Task: estimate the G0W0 from r2SCAN (with r2SCAN's spin-orbit coupling added) result for cubic PtRb₂ [Fm3̄m].
Answer: calculated direct QP gap (G₀W₀+SOC) 2.51 eV and calculated minimum direct gap minus fundamental gap from G0W0 with spin-orbit coupling 0.07 eV

Task: estimate the Boltzmann equation in PET-OMat, on a structure that the potential relaxed and DFT didn't result for tetragonal hafnium oxide [P4₂/mnm] (temperature: 300).
Answer: average κL at room temperature (MLIP, BTE) 21.24 W/mK, lattice thermal conductivity along the most conductive direction at room temperature from the Boltzmann transport equation with a machine-learned potential 26.92 W/mK, lattice thermal conductivity along the least conductive direction at room temperature (BTE, machine-learned potential) 18.40 W/mK, highest-to-lowest directional ratio of lattice thermal conductivity κl at room temperature obtained by solving the BTE with a machine learning potential (MLP) 1.46, average isotopically pure lattice thermal conductivity at room temperature (BTE, machine-learning potential) 21.35 W/mK and mean frequency-normalised phonon linewidth at room temperature from MLIP-based Boltzmann transport 1.61 %
In experiments on HfO2 (phase not stated), the thermal conductivity is 1.14 W/(m K) (298 to 698 K).

Q: What does r2SCAN give for monoclinic ScTiB₂O₆ [P2₁/c] (temperature: 300, grain: 20)?
A: The four-phonon scattering fraction for heat-carrying modes at room temperature from the Boltzmann transport equation with r2SCAN is 3.6 % and the phonon MFP at 50% of cumulative κL at room temperature from the Boltzmann transport equation with r2SCAN is 31.1 nm.

Q: What does phonons alone in r2SCAN, at 300 K give for rhombohedral ScCaC [R3m] (spin-orbit: if heavy)?
A: The r2SCAN electron-phonon resistivity at room temperature, SOC-corrected where applicable is 26.30 μΩ·cm and the electronic mean free path ℓ at room temperature from r²SCAN, with any spin–orbit coupling correction included is 11.8 nm.

Task: estimate the r2SCAN result for rhombohedral Ga₂ZnLi₄ [R3m].
Answer: net magnetization 0.00 μ_B/atom

Task: estimate the r2SCAN result for tetragonal IrPt₂O₆ [P4₂/mnm].
Answer: mass density 11.55 g/cc, decomposition energy ΔEd (compound minus competing phases) 33 meV/atom, cohesive energy Ec 4.62 eV per atom and DOS(EF) 0.15 per eV per atom

Task: estimate the r2SCAN result for a (103)-oriented tetragonal TiZnMgGeN₄ surface [I4̄] (remark: may be polar).
Answer: γ_surf 2.32 J m-2

Q: What does r2SCAN give for monoclinic FeW₂V₂B₄ [C2/m]?
A: The shear modulus is 213 GPa and the modulus of elasticity in tension is 517 GPa.

Task: estimate the DD-r2SCANH with spin-orbit coupling result for orthorhombic BaCsP [Pbcn].
Answer: DD-r2SCANH minimum direct gap minus fundamental gap 0.03 eV

Q: What does r2SCAN give for cubic RuTiMgSi [F4̄3m]?
A: The volume per atom is 14.2 Å³ per atom.

Task: estimate the PBEsol result for cubic Co₃Fe₅ [Im3̄m].
Answer: ρel-ph (T = 300 K, lowest-resistivity direction) 2.77 μΩ·cm, mean current spin polarization ⟨P⟩ (e-ph scattering only) 89 %, magnitude of the average transport spin polarization (electron–phonon scattering only) 89 % and maximum spin polarization of the phonon-limited current over all directions 89 %

Task: estimate the r2SCAN result for tetragonal HfMgLi [P4/nmm].
Answer: net magnetization 0.00 μ_B/atom

Q: What does r2SCAN give for a (101̄2)-oriented hexagonal Y₂Pb₃Si₃O₁₂ surface [P6₃/m] (remark: perhaps lowered by a distortion)?
A: The γ_surf is 0.82 J m-2.

Q: What does r2SCAN+rVV10 give for rhombohedral CuSr₂Si [R3m]?
A: The net magnetization is 0.00 μ_B/atom.

Q: What does PBEsol give for a (011̄2)-oriented trigonal Ti₂HfZn₃N₆ surface [P3m1]?
A: The γ_surf is 1.46 J m-2.

Q: What does PBEsol give for cubic InNiSc₂ [Fm3̄m]?
A: The shear modulus is 28 GPa and the modulus of elasticity in tension is 77 GPa.

Q: What does r2SCAN give for BaLu2ZnO5 [Pnma]?
A: The volume per atom is 13.3 Å³ per atom.

Task: estimate the r2SCAN result for rhombohedral Mo₃Ti₃Sc [R3̄].
Answer: spin polarization of the current (negative for minority spin) 0.00 %, min. plasma freq. over all directions 2.84 eV, free-carrier plasma frequency along the direction where it is highest 3.02 eV, bulk resistivity times mean free path, ρ0λ 14.9 10⁻¹⁶ Ω m², minimum ρλ over the transport axes 14.4 10⁻¹⁶ Ω m² and resistivity–mean free path product along the least favorable axis 15.9 10⁻¹⁶ Ω m²

Task: estimate the r2SCAN result for orthorhombic SnCoHo [Pnma].
Answer: K0 80 GPa

Task: estimate the r2SCAN+rVV10 result for monoclinic Lu₃Pb₂Li₃Te₈ [P2/m].
Answer: volume per atom 29.8 Å³ per atom

Q: What does HSE06 give for triclinic W₄Sc₃CoY₄O₂₄ [P1]?
A: The calculated energy gap is 3.68 eV.

Q: What does r2SCAN+U give for trigonal V₃Nb₆O₁₁ [P3̄m1]?
A: The K0 is 212 GPa.

Q: What does r2SCAN give for GdAgTi2O6 [Pmn21]?
A: The shear modulus is 56 GPa and the modulus of elasticity in tension is 150 GPa.

Q: What does PBEsol give for tetragonal IrLaCa₃ [P4/mmm] (wavelength: 633, thickness: 10)?
A: The minimum plasma energy over polarizations is 2.73 eV, the intermediate principal plasma energy normalized to the largest is 1, the R(633 nm) is 59 %, the −ε′/ε″ (633 nm) is 0.52, the lightness index L* is 77 and the red–green coordinate a* is 4.